Calculations on rhombohedral Ti$_{8}$C$_{5}$ (#166) (-2.25% biaxial strain in the (0001) plane, other dimensions held) with GFN1-xTB (tight binding) yield a strain energy of 18.94 meV per atom and a direction-averaged in-plane stress σ$_{ip}$ (positive for tension) of -12.61 GPa.